| Crystal | Symmetry | Case | Functional | Remark | Result |
|---|---|---|---|---|---|
| molybdenum monophosphide | P-6m2 | unsupported (10-10) film with a thickness of 1.12 nm, made, 8 atomic layers, unlike faces with the top one P-terminated, with 9.7 N atoms/nm² adsorbed in an ordered layer on the top face | r2SCAN meta-GGA | this method missed its lab check on elements' work functions; the adsorbed layer is unstable against desorbing as molecules | work function Φ averaged over both faces 4.65 eV |
| amorphous SiO2 with 4.1 OH per nm² | - | etch step (*O)3SiF + HF(g) + H2O(g) → (*O)2SiF2 + *OH + H2O(g) (HF breaking the Si-O back bond, with H2O as the proton's relay), at a site where one Si atom starts bonded to F at 1.59, O at 1.60, O at 1.62, O at 1.63 Å, 1.45 nm² cell | RPBE//r2SCAN+rVV10 | not checked against measurements; a better way to the gas may need less; one patch of a glass that a learned potential made; one site of one small amorphous model; the reference surface relaxed to a lower form; the surface is metastable, as it has a lower form | desorption energy of the volatile product 0.23 eV |
| ruthenium monosilicide | Pm-3m | Si_Ru–V_Ru defect complex | DFT (PBEsol) | not checked against measurements; may depend on the cell's size | complex binding energy (Ru vacancy and Si on Ru's site, positive means attraction) 0.19 eV |
| CoSi₂(111) without adsorbates, its outer trilayer consisting of one Co plane between two Si planes | - | intact adsorbed SiH(NMe2)3, coverage 0.91 per nm² | r2SCAN on r2SCAN+rVV10 geometries | at best metastable, as a reacted form is lower | adsorbate-modified work function 2.83 eV |